DFT results

wurtzite gallium mononitride in P63mc, Mn–Sc defect pair (Mn_Ga–Sc_Ga), charge +1, spin 3/2, about Cs symmetry, nucleus: Ga with 4 N at 1.93 to 1.97 Å, 3.19 Å from the atom with the most spin, mean of 2 alike / PBEsol on HSE06 geometries / quadrupole coupling eQVzz/h of ⁶⁹Ga: 12.9 MHz / net spin on the atom (in its Voronoi cell): 0.016 electrons
otherwise H-covered Si(110), band of the umbrella of GeH3 bonded to Ge (one mode per cell) at the reacting site after the step GeH4(g) → GeH3* + H* (at two bonded surface atoms (bare Ge and bare Ge)), 1.3 nm² cell / PBEsol (remark: not checked against measurements; the product may have lower forms; rough, from few k-points) / infrared intensity (per cell, summed over both in-plane directions): 170 km/mol
gas-phase oxygen transfer Rh(acac)(cod) + N2O → RhO(acac)(cod) + N2, acac: acetylacetonate, cod: 1,5-cyclooctadiene / ωB97M-V//ωB97X-D3(BJ) (remark: this method missed its lab check on transition metals' reaction enthalpies) / reaction enthalpy at 298 K: 23.1 kJ/mol / Gibbs energy of reaction at 100 °C and 1 bar: 10.3 kJ/mol / Gibbs energy of reaction at 200 °C and 1 bar: 7.2 kJ/mol / Gibbs energy of reaction at 300 °C and 1 bar: 4.0 kJ/mol / Gibbs energy of reaction at 400 °C and 1 bar: 0.8 kJ/mol
tetragonal tantalum trialuminide (TaAl3) in I4/mmm, D0₂₂, strain along the (100) normal only, in-plane cell frozen / r2SCAN / longitudinal modulus (at small strain): 271 GPa